First-principles data

DFT (PBEsol) run on SrLa5In6 (Immm) finished: formation energy = -0.51 eV per atom
HSE03 run on TiMo4S8Se2 (Cm), 2D sheet, 2 ML finished: density of states within about 0.2 eV of the Fermi level = 0.244 states/eV per atom